Computed values

formula  method  remark  result
a-AlSiOxNy (Al:Si = 65:35, O:N = 75:25)  r²SCAN+rVV10  a learned potential made the glass  site-averaged Al Born charge 2.78 e; site-averaged N Born charge -2.16 e; site-averaged O Born charge -1.87 e; site-averaged Si Born charge 3.13 e
a-Ge23Se71Si6  r²SCAN+rVV10  a learned potential made the glass  site-averaged Ge Born charge 2.32 e; site-averaged Se Born charge -0.94 e; site-averaged Si Born charge 2.28 e
a-As27Sb23Se50  r²SCAN+rVV10  a learned potential made the glass  site-averaged As Born charge 0.81 e; site-averaged Sb Born charge 2.99 e; site-averaged Se Born charge -1.76 e
a-Al0.5Mg0.4Si0.1O1.35  r²SCAN+rVV10  a learned potential made the glass  site-averaged Al Born charge 2.63 e; site-averaged Mg Born charge 2.01 e; site-averaged O Born charge -1.80 e; site-averaged Si Born charge 3.04 e